Calculated properties

Q: What does r²SCAN on HSE06 geometries give for a nearest-neighbor S$_{O}$–Si$_{Hf}$ pair in m-HfO$_2$ (charge +1, spin 1/2, on the O site with 4 Hf at a mean 2.20 Å, about C1 symmetry, nucleus: O with 3 Hf at 2.03 to 2.15 Å, 3.14 Å from the atom with the most spin) (remark: this charge is never the stable one)?
A: The quadrupole coupling eQVzz/h of ¹⁷O is -0.55 MHz and the net spin on the atom (in its Voronoi cell) is 0.029 electrons.